tetragonal hafnium orthosilicate (#141), La_Hf–Si_Hf pair, in its lowest form at each charge by HSE06 (remark: the supercell may bias an open shell's anisotropy; not checked against measurements) → ∂E^f/∂ε_biax, (001) plane, tensile ε > 0, q = -2, EF = VBM -435 meV/%, lowest slope of formation energy vs. tensile strain among defect orientations, uniaxial stress along [100], charge -2, Fermi level at the valence band maximum -208 meV/%, strain coefficient of the formation energy (tension positive) for uniaxial loading along [100] with free lateral relaxation, most positive over orientations, charge -2, Fermi level at EV -206 meV/%
(Si2O)≡Si• + S near the interface of HfO2/SiO2 on Si(001), 0.5 Å into the Si from interface 4, the lower (001) face of Si against SiO2 by HISS (remark: one site in one model; shallow levels aren't counted; a lower structure may be missing; the passivant also bonds to other atoms; its rebonding leaves an atom further out short of a bond; its depth differs with its charge) → q(EF = E_VBM), Si 1 e, q at EF = E_CBM of Si -1 e
amorphous In-Zn-O with In:Zn = 1:5, Zn atom (neighbours O at 1.95, 1.96 and 2.04 Å; H at 1.68 Å; nearest metal Zn at 2.97 Å; 1.68 Å from the defect) at an O vacancy holding two H (charge +2; as one H on metal and a hydroxyl; the missing O was bonded to 2 In and 2 Zn; nearest metals Zn at 1.8 Å, In at 2.4 Å, In at 2.4 Å, Zn at 2.8 Å and Zn at 3.6 Å) by r2SCAN (remark: such values missed their lab check; a learned potential made the glass) → ⁶⁷Zn quadrupole coupling constant (C_Q) 15.3 MHz, asymmetry parameter of the nuclear quadrupole interaction 0.52
hydroxylated monoclinic HfO2(-111), with 2.3 terminal OH, 2.3 bridging OH and 2.3 H2O per nm², reaction O-H* + Si2Cl6 → O-Si(SiCl3)Cl2* + HCl (first ligand exchange; SiCl3 = trichlorosilyl), 1.31 nm² cell by RPBE//r²SCAN+rVV10 (remark: not checked against measurements; includes a rearrangement of the surface; other bonds change too) → ΔE_ads of the pre-reaction complex (negative when bound) 0.76 eV
alpha-aluminium oxide, C_O–Mg_Al pair, charge -1, spin 1, about C1 symmetry, nucleus: O with 4 Al at 1.85 to 1.97 Å, 2.69 Å from the atom with the most spin by PBEsol on HSE06 geometries → ¹⁷O A_iso -13.9 MHz, ¹⁷O anisotropic hfi parameter (A∥ − a)/2 -3.67 MHz, ¹⁷O nuclear quadrupole coupling e²Qq/h 2.05 MHz, local spin population from Voronoi analysis 0.049 electrons
β-Si3N4(0001) with 6.0 NH2 and 6.0 NH per nm², reaction N-H* + B(OiPr)3 → N-B(OiPr)2* + iPrOH (first ligand exchange), 1.50 nm² cell by r²SCAN+rVV10 → final length of the B-N bond formed in the reaction 1.42 Å
clean Ru(0001) surface, band of the rock of CH3 bonded to Al (the lower in wavenumber of 2 such; one mode per cell) at the reacting site after the step AlMe2(OiPr) → AlMe(OiPr)* + Me*, 1.0 nm² cell by r²SCAN+rVV10 (remark: such values missed their lab check in r2SCAN+rVV10; the product may have lower forms) → vibrational frequency in the harmonic approximation 603 cm⁻¹, harmonic vibrational frequency upon H-to-D isotopic substitution 462 cm⁻¹
AbA BcB-stacked Janus bilayer MoSSe (S-Mo-Se/Se-Mo-S), at -2% biaxial strain, sites lettered from the bottom, anions in capitals by rev-vdW-DF2 (remark: not checked against measurements) → vacuum-aligned VBM (upper-side vacuum) -6.166 eV, energy of the conduction band bottom with the top-side vacuum level set to zero -4.824 eV
W substituting for Si at the (101) twin boundary in MnP-type NiSi, 0.99 solute atoms per nm² by LAK + Landauer transport (remark: the same calculation in r2SCAN missed its lab check on pure metals' clean boundaries; a lower structure may exist; may not be converged) → excess specific resistance relative to the clean boundary 0.2 fΩ m², Sharvin-corrected specific resistance 1.96 fΩ m², average reflection probability R 54.7 %, Landauer conductance divided by cross-sectional area 0.2797 ×10¹⁵ S/m²
the reaction Rh(acac)(cod)* → Rh(cyclo[CH2CH2CHCHCH2CHCHCH])(acac)* + H* on Rh(111) precovered with 5.7 CO per nm², 1.57 nm² cell, acac: acetylacetonate, cod: 1,5-cyclooctadiene by harmonic transition-state theory on RPBE//rev-vdW-DF2 (remark: may be too fast, as any rise to the separated fragments isn't counted; the reactant is unbound in this method, so this means little) → log₁₀ of the forward rate constant kf (s⁻¹) at 200 °C 2.4, log₁₀ of the forward rate constant kf (s⁻¹) at 300 °C 4.2, log₁₀ of the forward rate constant kf (s⁻¹) at 400 °C 5.5
Σ7 (0001) twist grain boundary in hcp Ti by r2SCAN (remark: not checked against measurements; r2SCAN puts another bulk phase lower) → W_sep (work of separation) 3.56 J m-2
Se-doped BP (F-43m, 6.25% of P sites substituted, 2.7×10²¹ cm⁻³), periodic array of neutral dopants, at the undoped r2SCAN lattice, no spin-orbit coupling by TASK on r²SCAN geometries (remark: the same calculation in HSE06 missed its lab check) → computed doping-induced band gap change between the host-like band edges -0.010 eV
reaction Ti(CH3)Cl3* → TiCl3* + CH3* on Al-terminated γ-TiAl(110) precovered with 3.7 CH3CH(CH2)CH3 per nm², 1.37 nm² cell by harmonic transition-state theory on rev-vdW-DF2 (remark: this method missed its lab check on clean surfaces' barriers; the layer rearranges into a higher form than its reference, and a lower one may exist; the saddle has no imaginary mode on a rigid slab; may include a further rebuilding of the surface; may be too fast, as any rise to the separated fragments isn't counted) → log₁₀ of the forward rate constant kf (s⁻¹) at 200 °C 6.4, log₁₀ of the forward rate constant kf (s⁻¹) at 300 °C 7.6, log₁₀ of the forward rate constant kf (s⁻¹) at 400 °C 8.5
a-InGaZnO (In:Ga:Zn = 2:1:3), O atom (neighbours Zn at 1.96 Å (which has 5 O), Zn at 2.06 Å (4 O), In at 2.17 Å (5 O), In at 2.31 Å (5 O)), defect-free, quenched sample 7 by HSE06 ΔSCF on r²SCAN geometries (remark: not checked against measurements; a learned potential made the glass) → ΔEB(O 1s) with respect to the pristine-film O average 0.19 eV
bare, distorted (100) surface of cubic TaN, N atom (bonded to 2 C and Sn, and to Ta of the surface; one of 2 alike) of intact adsorbed Sn(NMe2)4, coverage 0.65 per nm² by RPBE ΔSCF on r²SCAN+rVV10 geometries (remark: not checked against measurements; the thin slab distorts; the surface is metastable, as it has a lower form; the slab is probably too thin, so it may be 0.4 eV off; at best metastable, as a reacted form is lower) → Fermi-referenced nitrogen 1s binding energy plus the adsorbate-free surface's work function, minus the 1s binding energy of nitrogen bonded to 2 C and Sn in gaseous Sn(NMe2)4 -0.67 eV
(101) face of α-cristobalite SiO2 carrying 4.9 NH2 per nm², etch step (*O)3Si(NH2) + HF(g) + H2O(g) → (*O)3SiF + H2O(g) + NH3(g) (HF replacing NH2, with H2O as the proton's relay), 1.63 nm² cell by transition-state theory on HSE06-D3(BJ)//r²SCAN+rVV10 with a ωB97M-V cluster correction (remark: r2SCAN+rVV10 missed its lab check on barriers; the surface is metastable, as it has a lower form) → log10 of the forward rate constant (s⁻¹) at 25 °C, starting from the adsorbed reactant -2.2, log10 of the forward rate constant (s⁻¹) at 250 °C, starting from the adsorbed reactant 3.9, log10 of the forward rate constant (s⁻¹) at 600 °C, starting from the adsorbed reactant 7.0
reaction Mo(Cp)* → Mo* + (Cp)* on Si-terminated Mo5Si3(110) by rev-vdW-DF2 (remark: the saddle has no imaginary mode on a rigid slab; a much lower path may exist) → length of the breaking Mo-C bond in the transition state 3.42 Å, net Bader charge of the adsorbate at the transition state -1.31 e, zero-point energy correction to the forward activation energy -0.07 eV
amorphous In-Ga-O with In:Ga = 2:1, In atom (bonded to 5 O; 3.68 Å from the defect) at an O vacancy (charge +2; the missing O was bonded to 4 In; nearest metals In at 2.2 Å, In at 2.3 Å, In at 2.3 Å, In at 2.5 Å and In at 3.6 Å) by r2SCAN (remark: such values missed their lab check, which had only other elements; a learned potential made the glass; the sign means little, as η is near 1) → ¹¹⁵In C_Q -237 MHz, asymmetry parameter of the nuclear quadrupole interaction 0.94
BeSe (F-43m), in tension along [100], other stresses relaxed by r2SCAN → lateral strain normal to both the tensile axis and [010] at 15% elongation -2.9 %, lateral strain normal to both the tensile axis and [010] at 17.5% elongation -3.2 %, lateral strain normal to both the tensile axis and [010] at 20% elongation -3.4 %, lateral strain normal to both the tensile axis and [010] at 22.5% elongation -3.6 %, lateral strain normal to both the tensile axis and [010] at 25% elongation -3.7 %, lateral strain normal to both the tensile axis and [010] at 27.5% elongation -3.8 %
reaction of adsorbed ZrF4 with adsorbed SiI3 to adsorbed ZrF3 and adsorbed SiFI3 on Si-terminated ZrSi2(021) (axes c < a < b) by RPBE//rev-vdW-DF2 (remark: this method puts whole depositions too far uphill) → ΔE of reaction with adsorbates at infinite separation 0.26 eV
GaF3(01-12) at its fivefold site, ligand transfer F* + B(CH3)3 → CH3* + BF(CH3)2, which hands CH3 to a top Ga atom (originally bonded to 5 F), 2.01 nm² cell by r²SCAN+rVV10 → Bader charge on the reacting Ga atom in the transition state 2.06 e, Bader charge on the reacting F atom in the transition state -0.78 e, Bader charge on the reacting B atom in the transition state 2.05 e, Bader charge on the reacting C atom in the transition state -0.73 e
CH3 adsorbed on Al/Cu-terminated θ-CuAl2(101) by detailed balance with unit sticking on r²SCAN+rVV10//rev-vdW-DF2 (remark: the same calculation in rev-vdW-DF2 missed its lab check on binding energies) → log10 k_des (s⁻¹) at 200 °C -6.4, log10 k_des (s⁻¹) at 300 °C -2.6, log10 k_des (s⁻¹) at 400 °C 0.1
single In atom on free-standing graphene with a single C vacancy (biaxial tension, 4%) by RPBE on r²SCAN+rVV10 geometries (remark: not checked against measurements; assumes that the spin changes freely; leaving the opening costs more) → trans-sheet penetration energy barrier measured from the as-landed position 1.98 eV
a-InGaZnO (In:Ga:Zn = 3:1:2), O atom (bonded to 2 In and 1 Zn; to 3 In and 1 Zn without the defect; 2.73 Å from the defect) at an O vacancy with one H 4.4 Å away (charge -1; as H on metal; the missing O was bonded to 3 In; the metals nearest to the vacant site are In at 1.5 Å, In at 2.2 Å, Ga at 2.5 Å, In at 2.7 Å and In at 3.5 Å) by r2SCAN (remark: not checked against measurements; a learned potential made the glass; it may ionize in a larger cell; metals trap two of the electrons, and in HSE06 such forms are almost never as stable as charge +1; includes a lasting rearrangement of the glass; without the cell's charged background, about 0.2 eV higher per unit of positive charge; with the core hole its sign may differ) → O 1s binding energy shift without final-state effects, relative to the O average in the defect-free film -0.29 eV, initial-state O 1s core-level shift (CLS) from the same atom's binding energy in the pristine structure -0.02 eV
amorphous In-Zn-O with In:Zn = 5:1, O atom (bonded to 4 In at 2.11 to 2.25 Å), defect-free, quenched sample 7 by HSE06 on r²SCAN geometries (remark: such values missed their lab check; a learned potential made the glass) → ¹⁷O quadrupolar coupling constant C_Q 2.17 MHz
orthorhombic rhodium silicide (#62), Pt diffusion by exchange with a vacancy, on Rh's site, paired with a vacancy of Rh, axes b < a < c by r2SCAN (remark: this method missed its lab check) → diffusion activation energy at constant vacancy concentration 2.89 eV
gaseous InCl(NMe2), name: chloro(dimethylamido)indium by G0W0@ωB97X-D3(BJ)//ωB97X-D3(BJ) (remark: not checked against measurements) → binding energy of occupied level 13 counted down from the HOMO, degenerate levels counted once 16.6 eV, binding energy of occupied level 14 counted down from the HOMO, degenerate levels counted once 16.9 eV, binding energy of occupied level 15 counted down from the HOMO, degenerate levels counted once 20.3 eV, binding energy of occupied level 16 counted down from the HOMO, degenerate levels counted once 20.9 eV, binding energy of occupied level 17 counted down from the HOMO, degenerate levels counted once 22.7 eV, binding energy of occupied level 18 counted down from the HOMO, degenerate levels counted once 23.7 eV
substitutional N on an O site near the amorphous SiO2/amorphous InGaZnO4 interface, 3.0 Å into the amorphous InGaZnO4 from interface 1 by HISS (remark: one site in one model; one charge is only metastable; the glass itself may hold the carrier; includes a wider rearrangement of the stack; an unsure charge correction; its depth differs with its charge; the same calculation in HSE06 missed its lab check) → (+6/+5) charge transition level above the VBM of amorphous InGaZnO4 -0.51 eV
hexagonal tungsten diselenide (#194), 2H polytype, in tension along [10-10], other stresses relaxed by r²SCAN+rVV10 → min. phonon freq. (25% tensile strain, small-supercell q-points, excl. Γ acoustic modes, imaginary if < 0) 0.37 THz
fluorinated anatase TiO2 (101) with 5.2 terminal F per nm² plus 5.2 bridging F per nm², C atom (bonded to 2 H, O and C) of intact adsorbed EtOH, coverage 0.86 per nm² by HSE06 ΔSCF on r²SCAN+rVV10 geometries (remark: not checked against measurements) → C 1s binding energy shift relative to gas-phase C2H5OH (C bonded to 2 H, O and C) 0.62 eV
neighbouring Nb_Mo + O_Se defect pair in a free-standing 2H-MoSe2 monolayer by rev-vdW-DF2 (remark: not checked against measurements) → formation energy when neutral (from bcc Nb, O2 gas, bcc Mo and solid Se) -2.26 eV
fully OH- and H-capped GaAs(110), with one OH atop each uppermost Ga and one H atop each uppermost As, etch step *Ga + *AsH + HF(g) + NH3(g) → *Ga-F + *AsH-H + NH3(g) (HF splitting its H-F bond over Ga and AsH, with NH3 as the proton's relay), 1.35 nm² cell by HSE06-D3(BJ)//r²SCAN+rVV10 (remark: not checked against measurements; a better way to the gas may need less; other bonds change too; the surface is metastable, as it has a lower form) → desorption energy of the product molecule 0.76 eV